{"formula": "Al(CH3)Cl(ads) → Al(CH3)(ads) + Cl(ads) on RuAl(110) with mixed Al/Ru termination", "xc": "rev-vdW-DF2", "aluminum-chlorine distance in the activated complex (bond being broken) [Å]": 2.59, "ν_imag of the transition state (magnitude, slab frozen) [cm-1]": 89, "net Bader charge on the adsorbate in the activated complex [e]": 0.53, "ΔE_ZPE‡ for the forward reaction [eV]": -0.01}
{"formula": "amorphous ternary oxide containing indium and zinc in a mole ratio of 1 to 3", "case": "H atom (neighbours Zn at 1.65 Å (which has 4 O), Zn at 1.68 Å (3 O); nearest O at 2.53 and 2.75 Å) at an O vacancy with one H 3.7 Å away (charge -1; as H on metal; the missing O was bonded to 4 Zn; the metals nearest to the vacant site are Zn at 1.3 Å, Zn at 1.7 Å, Zn at 1.7 Å, Zn at 2.8 Å and In at 3.3 Å)", "xc": "r2SCAN", "remark": "such values missed their lab check, which had only other elements; a learned potential made the glass; it may ionize in a larger cell; metals trap two of the electrons, and in HSE06 such forms are almost never as stable as charge +1; includes a lasting rearrangement of the glass", "²H QCC (C_Q) [MHz]": 0.064, "EFG asymmetry parameter η": 0.43}
{"formula": "oxygen vacancy (V_O) in the vicinity of the Al2SiO5/GaN(0001) interface", "case": "3.0 Å into the amorphous Al2SiO5 from interface 1, the Ga face, (0001), of GaN against Al2SiO5, at a site bonded to 1 Al + 1 Si", "xc": "HSE06", "remark": "one site in one model; a metastable level; includes a wider rearrangement of the stack; not converged with the cell's size; a lower structure may be missing; this method missed its lab check", "(+2/+1) charge transition level above the VBM of GaN [eV]": 3.06, "energy from the +2/+1 defect transition level up to the GaN CBM [eV]": 0.15, "thermodynamic charge-state transition energy (+2/+1) measured from the valence band top of amorphous Al2SiO5 [eV]": 3.89, "depth of the (+2/+1) defect level below the conduction band edge of amorphous Al2SiO5 [eV]": 1.83}
{"formula": "cubic diamond (carbon)", "case": "C-As pair (C_i–As_C), charge -1, Cs symmetry, local vibrational mode: the 3rd highest of 5 found about its light atoms, mostly of atoms other than the defect's C", "xc": "r2SCAN", "remark": "the defect has a further local mode, which wasn't calculated", "harmonic frequency shift on substituting ¹³C for ¹²C at a neighbouring site 1.33 Å from the defect C atom [cm-1]": -11.7}
{"formula": "Pt2Al3", "sg": "P-3m1", "case": "free-standing 0.21 nm thick (01-12) film, 3 atomic layers, 300 K, current along [01-1-1]", "xc": "RPBE on rescaled r2SCAN geometries", "remark": "not checked against measurements", "ballistic conductance divided by width (Gb/W) [G₀/nm]": 0.877, "Sharvin conductance per unit cross section GSh/A [×10¹⁵ S/m²]": 0.317, "ballistic conductance per area normalized to the bulk value": 0.730, "ratio of electrical conductivity to that of the bulk for a common constant relaxation time": 0.394}
{"formula": "amorphous ternary oxide containing gallium and zinc in a mole ratio of 5 to 1", "case": "O atom (bonded to 3 Ga; 3.92 Å from the defect) at an O vacancy holding one H (charge -1; as H on metal; the missing O was bonded to 3 Ga and 1 Zn; nearest metals Ga at 1.6 Å, Ga at 1.7 Å, Ga at 2.3 Å, Zn at 2.6 Å and Ga at 3.4 Å)", "xc": "r2SCAN", "remark": "not checked against measurements; a learned potential made the glass; metals trap two of the electrons; without the cell's charged background, about 0.2 eV higher per unit of positive charge; with the core hole its sign may differ", "initial-state O 1s core-level binding energy shift relative to the O average in the defect-free film [eV]": 0.21, "defect-induced initial-state shift in the O 1s binding energy of the same atom [eV]": -0.36}
{"formula": "AlCl3 on Al3Ta(110) with Al termination and an F precoverage of 8.6 per nm²", "case": "1.4 nm² cell", "xc": "r2SCAN+rVV10//rev-vdW-DF2", "remark": "the same calculation in rev-vdW-DF2 missed its lab check on clean surfaces; the surface itself rearranges; it binds differently on the clean surface", "adsorption energy relative to that on the clean surface (positive = destabilized) [eV]": 1.01}
{"formula": "Si0.5Ge0.5(100)(2×1) with two H per dimer (one on each atom)", "case": "etch step (*Ge)(*Si)(*SiH)GeF + HF(g) → (*Ge)(*SiH)GeF2 + *SiH (HF breaking the Ge-Si back bond), at the Ge that starts bonded to F at 1.77, Si at 2.40, Si at 2.46 and Ge at 2.44 Å, whose 2.40 Å bond breaks, 1.22 nm² cell", "xc": "r2SCAN+rVV10", "remark": "not checked against measurements; one random arrangement of the alloy", "adsorption energy E_ads before reaction (negative = exothermic) [eV]": -0.57, "energy change on forming the product from the separated reactants [eV]": -0.15}
{"formula": "RuO2 (ruthenium(IV) oxide)", "sg": "P4_2/mnm, tetragonal", "case": "rutile-type structure, in tension along [110], other stresses relaxed", "xc": "r2SCAN", "remark": "run without spin, though a magnetic state lies lower at the highest stress; past the first instability in r2SCAN", "minimum eigenvalue of the acoustic tensor at 5% tensile strain [GPa]": 33.6, "minimum eigenvalue of the acoustic tensor at 6.2% tensile strain [GPa]": 34.6, "minimum eigenvalue of the acoustic tensor at 8.8% tensile strain [GPa]": 22.3}
{"formula": "Ni3Si", "sg": "Pm-3m", "case": "dissolved Ti, rich limits set by the pure elements or spontaneous vacancies, ignoring other compounds", "xc": "RPBE on r2SCAN geometries", "remark": "the same calculation in r2SCAN missed its lab check; this route is in doubt", "equilibrium activation energy for diffusion by the Ni vacancy mechanism, relative to its most stable site (Ni-rich limit) [eV]": 3.69, "Si-rich equilibrium activation enthalpy of diffusion via V_Ni, with its most stable site as the zero of energy [eV]": 1.63}
{"formula": "amorphous oxide with a metal composition of In:Ga:Zn = 2:3:1", "case": "In atom (bonded to 6 O; 3.03 Å from the defect) at interstitial H (charge -1; as H on metal; nearest metals In at 1.7 Å, In at 3.0 Å, Ga at 3.1 Å, Ga at 3.3 Å and Ga at 3.6 Å)", "xc": "LAK on r2SCAN geometries", "remark": "such values missed their lab check, which had only other elements; a learned potential made the glass; usually not the lowest form at this charge", "¹¹⁵In quadrupolar coupling constant C_Q [MHz]": 103}
{"formula": "Ba-Ta co-doped m-HfO2 (P21/c), 6.25 cat% Ba and 12.5 cat% Ta", "case": "stress-free, one quasi-random Hf26Ta4Ba2O64 cell", "xc": "HSE06", "mean strain-clamped static permittivity, electronic plus ionic": 20.3, "ε_min^S (static, smallest principal value)": 16.0, "middle eigenvalue of the static dielectric tensor at fixed strain": 20.9, "largest principal static dielectric constant at fixed strain": 24.0}
{"formula": "uncoated rutile-phase SnO2(110)", "case": "ordered monolayer of the alcohol C18H38O (R-OH → RO* + H*, R = octadecyl, H* on a surface anion), 4.66 molecules per nm², 2 per cell", "xc": "optB88-vdW on rev-vdW-DF2 geometries", "remark": "not checked against measurements; sensitive to the slab's thickness; protons moved, so the layer isn't quite the equation's product", "monolayer formation energy per molecule from the uncoated substrate and the vapor (negative values favorable) [eV]": -3.53}
{"formula": "amorphous oxide with a metal composition of In:Ga:Zn = 5:1:6", "case": "O atom (neighbours Ga at 1.81 Å (which has 4 O), Zn at 2.13 Å (4 O), In at 2.18 Å (6 O), In at 2.30 Å (6 O)), defect-free, quenched sample 7, rearranged to a lower form, 1 eV broadening, energy scale calibrated to ZnO's measured peak", "xc": "LAK with a full core hole on r2SCAN geometries", "remark": "such values missed their lab check; a learned potential made the glass", "X-ray absorption onset E_onset at the O K edge (0.25 Mb criterion) [eV]": 532.27, "center of gravity of the O K-edge absorption from 528 to 548 eV [eV]": 538.58, "position of the 1st of 3 absorption peaks at the O K edge [eV]": 534.0, "hν at the 2nd of 3 O K-edge absorption maxima [eV]": 537.9, "O K-edge absorption peak energy (3rd of 3 peaks) [eV]": 540.6}
{"formula": "the reaction AlFI2* → AlI2* + F* on Al-terminated NiAl(100)", "xc": "harmonic transition-state theory on optB88-vdW//rev-vdW-DF2", "remark": "the same calculation in rev-vdW-DF2 missed its lab check on barriers; an adsorbate has partly split", "log10 of the site-normalized backward rate constant in s⁻¹ at unit coverages, 300 °C": 7.6}
{"formula": "clean bixbyite In2O3(111)", "case": "ligand transfer O* + SOF2 → O-SOF* + F*, which hands F to a top In atom (originally bonded to 5 O), 1.78 nm² cell", "xc": "RPBE//r2SCAN+rVV10", "remark": "not checked against measurements", "energy of the product relative to the separated reactants [eV]": 0.30}